At the DFT (PBEsol) level, a molybdenum dopant on a tungsten site in strontium tungstate (SrWO4) (C2/c) (1/4 substitution) shows an a-axis lattice constant of 7.636 Å, a b-axis length of 11.84 Å, a length of lattice vector c of 5.400 Å, a ⟨d⟩ from the doped site to its 4 NNs of 1.777 Å and a change in cell volume per atom of -0.061 %.
According to SCAN, a phosphorus dopant on a silicon site (site 5 of 5) in Sn3Si5 (P3m1) (20% P doping) has an average DOS within approximately ±0.4 eV of the Fermi level of 0.239 states/eV per atom.
According to DFT (PBE), a neutral indium vacancy defect (6-fold site) in Ni2In3 (P-3m1) (simulation box of 30 atoms) has an average DOS within approximately ±0.4 eV of the Fermi level of 0.404 states/eV per atom.
According to r2SCAN meta-GGA, an aluminum dopant on a silicon site (next to 3 C) in Si3C (R3m) (1/21 substitution) has a substitution energy E_sub of -1.5 eV.
At the PET-OMat-S (machine-learned potential) level, Ag2BrI(100) (C2/m) (6.4 Å thick) (remark: doubtful: the cells may differ in a second way, such as a distortion that only some of them made, so their differences needn't come from the stated change) shows a surface formation energy of 0.1 J/m².
According to DFT (PBE), HfTiSi2(110) (P2_1/m) (12.0 Å thick) has an average DOS within approximately ±0.2 eV of the Fermi level of 0.645 states/eV per atom.
At the MACE-MPA-0 (machine-learned potential) level, a germanium dopant on a silicon site in rutile-type silica (1/8 substitution) shows a substitution energy E_sub of 3.1 eV.
At the HSE06@PBE level, a carbon dopant on a nitrogen site (site 1 of 4) in GeSi2N4 (P2_1/m) (1/16 substitution) shows a calculated largest energy gap near the Fermi level of 1.910 eV, a calculated E_gap (HOMO-LUMO) of 1.755 eV, a total magnetization of the cell of 1 μ_B and a largest local spin magnetic moment μ_spin of 0.231 μ_B.
According to rSCAN, NaLiTa2O6 (R3) (remark: doubtful: it includes the strain energy of another functional's geometry) has a formation energy from the elements of -2.9 eV atom⁻¹.
According to DFT (PBEsol), La substituting for Ba in BaMn2As2 (I4/mmm) (1 in 5) has a substitution energy E_sub of 0.2 eV.
According to PBE+U, a zinc dopant on an indium site (next to 3 As and 1 P) in In5P3As2 (Imm2) (10% Zn doping) has a calculated E_gap (HOMO-LUMO) of 0.000 eV.
At the HSE06@PBE level, zincblende magnesium selenide(110) (8.4 Å thick) shows an E_vac − E_CBM of 3.2 eV.
At the r2SCAN meta-GGA level, Hg5S3Te2 (R3m) shows a V/N of 30 Å³/atom.
At the DFT (PBE) level, a tin dopant on an aluminum site (site 3 of 5) in WMoAl10 (P312) (1/30 substitution) shows a substitution energy E_sub of 1.1 eV.
According to r2SCAN meta-GGA, the (001) surface of Si (C2/m) (4.7 Å film, hydrogen-capped) (remark: doubtful: it includes the strain energy of another functional's geometry) has an E_surf with the bulk solid and H2 molecules as reference states of -0.001 J/m².
According to DFT (PBEsol), the (11-20) surface of TiAl (P-6m2) (8.5 Å film) has an electron work function of 3.4 eV.
According to PW91, an antimony dopant on a zirconium site in Ba2TiZrO6 (Fm-3m) (1/4 substitution) (remark: doubtful) has a total magnetization of the cell of 0.254 μ_B and a largest local spin magnetic moment μ_spin of 0.070 μ_B.
According to PET-MAD-S 1.6 (machine-learned potential), Ca4TeSe3 (Pm-3m) has a formation energy from the elements of -2.2 eV atom⁻¹.
According to revPBE, scheelite hafnium germanate(001) (5.3 Å thick) has an E_vac − E_CBM of 3.9 eV.
According to DFT (PBEsol), a manganese dopant on a copper site in Cu3Ni (Pm-3m) (16.7% Mn doping) has an a-axis lattice constant of 3.561 Å, a ⟨d⟩ from the doped site to its 12 NNs of 2.518 Å and a change in cell volume per atom of 2.164 %.
According to DFT-LDA, a (110) slab of indium phosphide (InP) (8.2 Å thick) has a surface formation energy of 0.8 J/m². Measurements on it find a surface energy of 0.86 J/m² (single crystal, (110) face, indentation bend fracture).
At the DFT-LDA level, 1T-titanium diselenide shows an average DOS within approximately ±0.2 eV of the Fermi level of 0.322 states/eV per atom and an average band velocity magnitude at E_F of 4.517 10⁵ m/s.
At the HSE06@PBE level, the (010) surface of HfSiO4 (Cmmm) (13.1 Å film) shows a calculated E_g of 3.5 eV. When bulk HfSiO4 (amorphous) is measured, the band gap is 6.0 eV.
At the r2SCAN meta-GGA level, a (10-10) slab of indium nitride (InN) (6.1 Å thick) shows an average distance from each atom to its closest neighbor of 2.073 Å, a slab thickness between the outermost nuclei of 4.127 Å and a shortest interatomic distance of 2.049 Å.